When monoclinic BaCd3Sn2O8 (Pm, no. 6) is calculated with DFT (PBEsol), the shear modulus (VRH average) is 30.93 GPa, the modulus of elasticity (Hill average) is 86.03 GPa, the maximum zone-centre vibrational frequency of the computational cell is 576.5 cm-1, the ΔH_mix relative to Ba2SnO4 (Pbam) and Cd2SnO4 (Pbam) is 26.08 meV atom⁻¹, the isotropic Poisson ratio (VRH) is 0.391 and the longitudinal wave velocity of the polycrystalline aggregate is 4.849 km s⁻¹.
When trigonal HfMoSe3Te (P3m1, no. 156) is calculated with rev-vdW-DF2, the shear modulus (VRH average) is 21.89 GPa, the modulus of elasticity (Hill average) is 55.88 GPa, the elastic constant C11 is 128.9 GPa, the elastic constant C12 is 44.94 GPa, the elastic constant C13 is 11.05 GPa and the elastic constant C33 is 45.58 GPa.
We ran MACE-MPA-0 (machine-learned potential) on tetragonal NaLi3Te2 (P-4m2, no. 115) and found that its shear modulus (VRH average) is 14.93 GPa, its modulus of elasticity (Hill average) is 36.27 GPa, its elastic constant C11 is 41.87 GPa, its elastic constant C12 is 8.98 GPa, its elastic constant C13 is 11.64 GPa and its elastic constant C33 is 42.27 GPa.
We ran PET-MAD-S 1.6 (machine-learned potential) on triclinic LiCuAl2SeTe3 (P1, no. 1) and found that its shear modulus (VRH average) is 20.32 GPa, its modulus of elasticity (Hill average) is 52.59 GPa, its maximum zone-centre vibrational frequency of the computational cell is 365.4 cm-1, its ΔH_mix relative to Cu2Al2SeTe3 (C2) and Li2Al2SeTe3 (C2) is 4.305 meV atom⁻¹, its isotropic Poisson ratio (VRH) is 0.294 and its longitudinal wave velocity of the polycrystalline aggregate is 3.921 km s⁻¹.
When Cd5SSeTe3 (R3m) is calculated with PET-MAD-S 1.6 (machine-learned potential), the shear modulus (VRH average) is 14.04 GPa, the modulus of elasticity (Hill average) is 37.92 GPa, the elastic constant C11 is 64.05 GPa, the elastic constant C12 is 31.43 GPa, the elastic constant C13 is 29.73 GPa and the elastic constant C33 is 71.94 GPa.
When monoclinic Cu2HgSnSSe3 (Cm, no. 8) is calculated with PET-MAD-S 1.6 (machine-learned potential), the shear modulus (VRH average) is 21.11 GPa, the modulus of elasticity (Hill average) is 56.63 GPa, the maximum zone-centre vibrational frequency of the computational cell is 297.7 cm-1, the isotropic Poisson ratio (VRH) is 0.342, the longitudinal wave velocity of the polycrystalline aggregate is 3.752 km s⁻¹ and the S-wave velocity of the polycrystalline material is 1.841 km s⁻¹.
When orthorhombic Ga4AlSb5 (Imm2, no. 44) is calculated with DFT (PBEsol), the shear modulus (VRH average) is 30.94 GPa, the modulus of elasticity (Hill average) is 77.50 GPa, the isotropic Poisson ratio (VRH) is 0.253, the calculated Vickers hardness (empirical relation) is 4.672 GPa and the longitudinal wave velocity of the polycrystalline aggregate is 4.199 km s⁻¹.
When Sc3BiSbTe (C2/c) is calculated with PET-OMat-S (machine-learned potential), the shear modulus (VRH average) is 30.01 GPa, the modulus of elasticity (Hill average) is 76.91 GPa, the maximum zone-centre vibrational frequency of the computational cell is 205.5 cm-1, the ΔH_mix relative to Sc3Sb2Te (Immm) and Sc3Bi2Te (Immm) is 0.151 meV atom⁻¹, the isotropic Poisson ratio (VRH) is 0.281 and the longitudinal wave velocity of the polycrystalline aggregate is 3.968 km s⁻¹.
When Ti3Mn3IrRh2Sn3 (Imm2) is calculated with DFT (PBEsol), the shear modulus (VRH average) is 97.71 GPa, the modulus of elasticity (Hill average) is 253.6 GPa, the maximum zone-centre vibrational frequency of the computational cell is 271.6 cm-1, the ΔH_mix relative to TiMnRhSn (F-43m) and TiMnIrSn (F-43m) is -0.758 meV atom⁻¹, the isotropic Poisson ratio (VRH) is 0.298 and the longitudinal wave velocity of the polycrystalline aggregate is 5.785 km s⁻¹.
When triclinic In2Br5Cl (P1, no. 1) is calculated with SevenNet-l3i5+D3(BJ) (machine-learned potential), the shear modulus (VRH average) is 7.08 GPa, the modulus of elasticity (Hill average) is 18.25 GPa, the maximum zone-centre vibrational frequency of the computational cell is 228.2 cm-1, the ΔH_mix relative to InCl3 (C2/m) and InBr3 (C2/m) is 1.073 meV atom⁻¹ and the isotropic Poisson ratio (VRH) is 0.290.
When MoPt2Co (P4/mmm) is calculated with DFT (PBEsol) (remark: doubtful: differences from other cells or methods may come from unequal k-meshes, smearings or other settings), the shear modulus (VRH average) is 145.6 GPa, the modulus of elasticity (Hill average) is 370.4 GPa, the elastic constant C11 is 522.6 GPa, the elastic constant C12 is 113.5 GPa, the elastic constant C13 is 191.2 GPa and the elastic constant C33 is 401.2 GPa.
We ran DFT (PBEsol) on orthorhombic Al2Ga3N3O3 (Pmm2, no. 25) and found that its shear modulus (VRH average) is 50.12 GPa, its modulus of elasticity (Hill average) is 131.8 GPa, its maximum zone-centre vibrational frequency of the computational cell is 854.3 cm-1, its ΔH_mix relative to Al5N3O3 (Pmm2) and Ga5N3O3 (Pmm2) is 25.08 meV atom⁻¹, its isotropic Poisson ratio (VRH) is 0.315 and its longitudinal wave velocity of the polycrystalline aggregate is 6.439 km s⁻¹.
We ran PET-MAD-S 1.6 (machine-learned potential) on tetragonal LuInGa2N4 (I-4, no. 82) and found that its shear modulus (VRH average) is 62.63 GPa, its modulus of elasticity (Hill average) is 165.7 GPa, its elastic constant C11 is 212.5 GPa, its elastic constant C12 is 129.7 GPa, its elastic constant C13 is 134.6 GPa and its elastic constant C33 is 183.6 GPa.
We ran PET-OMAD-S (machine-learned potential) on trigonal Cd2ZnS2Te (P3m1, no. 156) and found that its shear modulus (VRH average) is 17.75 GPa, its modulus of elasticity (Hill average) is 47.96 GPa, its elastic constant C11 is 77.01 GPa, its elastic constant C12 is 39.20 GPa, its elastic constant C13 is 37.83 GPa and its elastic constant C33 is 101.6 GPa.
We ran DFT (PBEsol) on monoclinic CsK3Zn2Se4 (Cm, no. 8) and found that its shear modulus (VRH average) is 9.03 GPa, its modulus of elasticity (Hill average) is 23.77 GPa, its isotropic Poisson ratio (VRH) is 0.317, its longitudinal wave velocity of the polycrystalline aggregate is 2.975 km s⁻¹ and its S-wave velocity of the polycrystalline material is 1.540 km s⁻¹.
We ran SevenNet-0 (machine-learned potential) on Nb3CN2 (Ima2) and found that its shear modulus (VRH average) is 75.64 GPa, its modulus of elasticity (Hill average) is 205.8 GPa, its isotropic Poisson ratio (VRH) is 0.361, its longitudinal wave velocity of the polycrystalline aggregate is 6.876 km s⁻¹, its S-wave velocity of the polycrystalline material is 3.210 km s⁻¹ and its Θ_D (elastic) is 469.8 K.
We ran SevenNet-0 (machine-learned potential) on tetragonal Y2TiInN (P4/mmm, no. 123) and found that its shear modulus (VRH average) is 41.62 GPa, its modulus of elasticity (Hill average) is 109.7 GPa, its elastic constant C11 is 167.7 GPa, its elastic constant C12 is 42.95 GPa, its elastic constant C13 is 73.78 GPa and its elastic constant C33 is 202.1 GPa.
When orthorhombic AlBiO4 (Cmmm, no. 65) is calculated with r2SCAN meta-GGA, the shear modulus (VRH average) is 101.6 GPa, the modulus of elasticity (Hill average) is 259.8 GPa, the isotropic Poisson ratio (VRH) is 0.278, the longitudinal wave velocity of the polycrystalline aggregate is 6.674 km s⁻¹ and the S-wave velocity of the polycrystalline material is 3.701 km s⁻¹.
When monoclinic Cu2AgAl3S6 (C2, no. 5) is calculated with SevenNet-l3i5 (machine-learned potential), the shear modulus (VRH average) is 26.08 GPa, the modulus of elasticity (Hill average) is 70.17 GPa, the maximum zone-centre vibrational frequency of the computational cell is 427.9 cm-1, the ΔH_mix relative to CuAlS2 (P-4m2) and AgAlS2 (P-4m2) is 13.18 meV atom⁻¹, the isotropic Poisson ratio (VRH) is 0.345 and the longitudinal wave velocity of the polycrystalline aggregate is 5.551 km s⁻¹.
When trigonal RbAgTiF6 (P312, no. 149) is calculated with DFT (PBEsol), the shear modulus (VRH average) is 7.11 GPa, the modulus of elasticity (Hill average) is 19.27 GPa, the elastic constant C11 is 45.23 GPa, the elastic constant C12 is 33.94 GPa and the elastic constant C13 is 13.95 GPa.
When Sr3BrCl5 (Amm2) is calculated with DFT (PBEsol), the shear modulus (VRH average) is 13.63 GPa, the modulus of elasticity (Hill average) is 35.12 GPa, the isotropic Poisson ratio (VRH) is 0.288, the longitudinal wave velocity of the polycrystalline aggregate is 3.537 km s⁻¹ and the S-wave velocity of the polycrystalline material is 1.929 km s⁻¹.
We ran DFT (PBEsol) on trigonal RbMgInCl6 (P312, no. 149) and found that its shear modulus (VRH average) is 7.61 GPa, its modulus of elasticity (Hill average) is 19.92 GPa, its elastic constant C11 is 37.11 GPa, its elastic constant C12 is 16.49 GPa and its elastic constant C13 is 11.35 GPa.
We ran MACE-MPA-0 (machine-learned potential) on monoclinic Cd2Hg2ZnSTe4 (Cm, no. 8) and found that its shear modulus (VRH average) is 14.65 GPa, its modulus of elasticity (Hill average) is 38.83 GPa, its maximum zone-centre vibrational frequency of the computational cell is 246.6 cm-1, its ΔH_mix relative to Cd4ZnSTe4 (Cm) and Hg4ZnSTe4 (Cm) is 4.586 meV atom⁻¹, its isotropic Poisson ratio (VRH) is 0.326 and its longitudinal wave velocity of the polycrystalline aggregate is 3.026 km s⁻¹.
We ran EAM (force field) on tetragonal Pt5Cu4 (I4/mmm, no. 139) and found that its shear modulus (VRH average) is 52.59 GPa, its modulus of elasticity (Hill average) is 145.4 GPa, its elastic constant C11 is 299.3 GPa, its elastic constant C12 is 130.5 GPa, its elastic constant C13 is 185.2 GPa and its elastic constant C33 is 256.6 GPa.
When monoclinic strontium diphosphate (C2/m, no. 12) is calculated with MACE-MPA-0 (machine-learned potential), the shear modulus (VRH average) is 30.46 GPa, the modulus of elasticity (Hill average) is 81.02 GPa, the isotropic Poisson ratio (VRH) is 0.330, the longitudinal wave velocity of the polycrystalline aggregate is 5.881 km s⁻¹, the S-wave velocity of the polycrystalline material is 2.962 km s⁻¹ and the Θ_D (elastic) is 399.3 K.
We ran PET-MAD-S 1.6 (machine-learned potential) on hexagonal ZrNbN2 (P-6, no. 174) and found that its shear modulus (VRH average) is 150.2 GPa, its modulus of elasticity (Hill average) is 374.8 GPa, its elastic constant C11 is 428.0 GPa, its elastic constant C12 is 178.9 GPa, its elastic constant C13 is 121.3 GPa and its elastic constant C33 is 527.9 GPa.
When trigonal CdHgZnTe3 (P3m1, no. 156) is calculated with DFT (PBEsol), the shear modulus (VRH average) is 15.77 GPa, the modulus of elasticity (Hill average) is 42.27 GPa, the elastic constant C11 is 67.55 GPa, the elastic constant C12 is 32.79 GPa, the elastic constant C13 is 30.08 GPa and the elastic constant C33 is 76.55 GPa.
When ZrNb2TaS8 (P3m1) is calculated with rVV10, the shear modulus (VRH average) is 19.65 GPa, the modulus of elasticity (Hill average) is 51.93 GPa, the elastic constant C11 is 158.7 GPa, the elastic constant C12 is 60.72 GPa, the elastic constant C13 is 13.55 GPa and the elastic constant C33 is 44.80 GPa.
When monoclinic Cd3InGa2Sb3S3 (Cm, no. 8) is calculated with MACE-MPA-0 (machine-learned potential), the shear modulus (VRH average) is 18.03 GPa, the modulus of elasticity (Hill average) is 47.73 GPa, the maximum zone-centre vibrational frequency of the computational cell is 259.0 cm-1, the ΔH_mix relative to CdGaSbS (R3m) and CdInSbS (R3m) is -0.632 meV atom⁻¹, the isotropic Poisson ratio (VRH) is 0.323 and the longitudinal wave velocity of the polycrystalline aggregate is 3.714 km s⁻¹.
When cubic Cu7Sn (Fm-3m, no. 225) is calculated with GFN1-xTB (tight binding), the shear modulus (VRH average) is 32.52 GPa, the modulus of elasticity (Hill average) is 88.00 GPa, the elastic constant C11 is 124.4 GPa, the elastic constant C12 is 87.67 GPa, the elastic constant C44 is 47.65 GPa and the isotropic Poisson ratio (VRH) is 0.353.
We ran MACE-MPA-0 (machine-learned potential) on IrRuGe4 (P4/mmm) and found that its shear modulus (VRH average) is 18.11 GPa, its modulus of elasticity (Hill average) is 52.06 GPa, its elastic constant C11 is 169.1 GPa, its elastic constant C12 is 115.0 GPa, its elastic constant C13 is 130.1 GPa and its elastic constant C33 is 160.9 GPa.
When Mg4MnRu3Al4 (Immm) is calculated with MACE-MPA-0 (machine-learned potential), the shear modulus (VRH average) is 42.91 GPa, the modulus of elasticity (Hill average) is 109.2 GPa, the maximum zone-centre vibrational frequency of the computational cell is 350.0 cm-1, the ΔH_mix relative to MgRuAl (Pmmm) and MgMnAl (Pmmm) is -10.79 meV atom⁻¹, the isotropic Poisson ratio (VRH) is 0.272 and the longitudinal wave velocity of the polycrystalline aggregate is 5.735 km s⁻¹.